With DFT (r2SCAN), we obtain for HfTi2N2 [Immm] (at 5 GPa) a longest Ti bond length in the first coordination shell of 2.088 Å and a (V − V_0)/V_0 of -2.247 %. Calculations on C54 TiSi2 [Fddd] with DFT (r2SCAN) yield a longest Ti bond length in the first coordination shell of 2.775 Å. With DFT (r2SCAN), we obtain for HfTiGe4 (hafnium titanium germanide) [Amm2] (biaxial ε_∥ = +1.2%, (001) plane) a longest Ti bond length in the first coordination shell of 3.012 Å and an out-of-plane strain ε_⊥ for the (001) orientation of -0.986 %.